First-principles data

transition state of the gas-phase reaction HfCpCl3 + cyclo[OSiH2OSiH2OSiH2] → Hf(OSiH2OSiH2OSiH2(cyclo[CHCHCHCHCH]))Cl3, singlet path; second reactant: a molecular model of a siloxane ring of three Si; surface modeled: silica
functional: ωB97X-D3(BJ)
remark: another of the model's groups binds in the highest saddle, which may lie too low
Hf-Si distance (additional bond between the two reactants): 2.93 Å
Hf-Si Mayer bond order (additional bond between the two reactants): 0.21
Hf-H distance (additional bond between the two reactants): 2.22 Å
Hf-H Mayer bond order (additional bond between the two reactants): 0.22